DFT results

tetragonal Na₂BaGeTe₄ (I4̄2m); r2SCAN+rVV10; bulk modulus B: 26 GPa